First-principles data

Crystal & System & Functional & Minimum Hf-Re distance between adsorbate Hf and surface Re [Å] & Minimum Cl-Re distance between adsorbate Cl and surface Re [Å] & Largest-magnitude change in Hf-Cl bond length on adsorption (signed) [Å] \\
\hline
HfCl4 adsorbed on the clean Re(0001) surface & coverage 0.95 × 10¹⁴ cm⁻², molecular state & r²SCAN+rVV10 & 2.69 & 2.62 & 0.211 \\